First-principles data

When tetragonal PtAu2Zn3 (#123) is calculated with r2SCAN, the absorption of a small sphere in water (400 to 700 nm) is 24 μm²/μm³ and the absorption of a small sphere in water (700 to 1350 nm) is 1.7 μm²/μm³.

When tetragonal SrNi2P2 (#129) is calculated with r2SCAN, the resistivity times mean free path along worst axis is 27.4 ×10⁻¹⁶ Ω m².

We ran r2SCAN on orthorhombic La3Zn4Si4 (#71) and found that its mean Bader basin volume (La) is 22.7 Å³, its mean Bader basin volume (Zn) is 17.1 Å³ and its mean Bader basin volume (Si) is 22.3 Å³.

We ran r2SCAN on PtZn2In (P63/mmc) and found that its resistivity times mean free path along worst axis is 20.8 ×10⁻¹⁶ Ω m².

We ran r²SCAN+rVV10 on C6H14CuO8 (P21/c) and found that its formation energy is -0.67 eV per atom.

We ran r2SCAN on rhombohedral Ba2CaBiO6 (#148) and found that its states at Fermi level with spin-orbit coupling is 0.60 per eV per atom.

We ran r2SCAN on CaMg2Cu4 (I4/mmm) and found that its absorption of a small sphere in water (400 to 700 nm) is 23 μm²/μm³ and its absorption of a small sphere in water (700 to 1350 nm) is 2.5 μm²/μm³.

We ran r2SCAN on orthorhombic K(H2)(SH) (#26) and found that its r2SCAN gap without the coupling is 4.27 eV.

We ran r2SCAN on cubic HoCu4In (#216) and found that its bulk modulus is 119 GPa.

We ran r2SCAN on tetragonal Ba2Zn3Al4Si (#115) and found that its unscreened plasma energy of free electrons is 3.70 eV, its least unscreened plasma energy over polarisations is 2.47 eV, its lowest plasmon is 11.71 eV, its sunlight absorbed by an opaque piece is 40 %, its daylight through a 10 nm film is 20 % and its width of hyperbolic range is 0.00 eV.

When NiAuSn2 (Pmmn) is calculated with r2SCAN, the colour CIELAB (L*) is 84, the colour CIELAB (a*) is 1, the colour CIELAB (b*) is 3 and the colour CIELAB (C*) is 3.

When Ti2CN (P4/mmm) is calculated with r2SCAN, the electrons per atom (filled shells, Ti 3d) is 2.6, the band centre from the Fermi level (filled shells, Ti 3d) is -3.93 eV, the electrons per atom (filled shells, C 2p) is 3.4, the band centre from the Fermi level (filled shells, C 2p) is -3.77 eV, the electrons per atom (filled shells, N 2p) is 4.2 and the band centre from the Fermi level (filled shells, N 2p) is -5.17 eV.